r²SCAN run on hexagonal BAs in P6₃/mmc finished: formation energy from the elements = 1.04 eV per atom
SevenNet-l3i5 (machine-learned potential) run on rhombohedral AlIn₄N₂Sb₃ in R3m finished: formation energy from the elements = 0.15 eV per atom
HSE run on orthorhombic In₃AlAg₄Sc₄ in Imm2 finished: formation energy from the elements = -0.39 eV per atom
BEEF-vdW run on tetragonal Sc₂Y₂Si₂N in I4/mmm finished: formation energy from the elements = -1.09 eV per atom
HSE run on monoclinic WMo₂Ta₃B₆ in C2 finished: formation energy from the elements = -0.73 eV per atom
GGA-PBEsol run on monoclinic InTlK₂O₄ in P2/m finished: formation energy from the elements = -1.37 eV per atom
r2SCAN+D3(BJ)-ATM run on rhombohedral TiY₂CaO₆ in R3 (remark: doubtful: it includes the strain energy of another functional's geometry) finished: formation energy from the elements = -3.63 eV per atom
r2SCAN+SOC run on orthorhombic AuLaBaS₃ in Cmcm (remark: doubtful: it includes the strain energy of another functional's geometry) finished: formation energy from the elements = -1.90 eV per atom
LAK run on AlMn₂B₂ MAB phase (remark: doubtful: it includes the strain energy of another functional's geometry) finished: formation energy from the elements = -0.12 eV per atom
MS0 run on BaPtZn2Ga in I4mm finished: formation energy from the elements = -0.49 eV per atom
GGA-PBEsol run on hexagonal W₃TiN₄ in P6̄m2 finished: formation energy from the elements = -0.75 eV per atom
r²SCAN run on tetragonal CaGeTe₂ in P4/mmm finished: formation energy from the elements = -0.91 eV per atom